{"formula": "In substituting for one Rh atom at a depth of 1.8 Å in Rh(100)", "xc": "BEEF-vdW on rescaled rev-vdW-DF2 geometries", "remark": "the same calculation in rev-vdW-DF2 missed its lab check on pure metals", "substitutional incorporation energy (In source: gaseous InH3 minus 3/2 H2, Rh sink: crystalline Rh) [eV]": -2.34, "segregation energy relative to the equivalent site 3.7 Å below the surface (negative if this site is favored) [eV]": -0.09}